Calculated properties

crystal	symmetry	theory	bulk modulus [GPa]
monoclinic Hf$_2$NbSSe$_2$Te$_3$	Cm	r2SCAN+D3(BJ)	31
monoclinic C$_3$CuS$_6$Ta$_6$	C2/m	MACE-MPA-0 (machine-learned potential)	94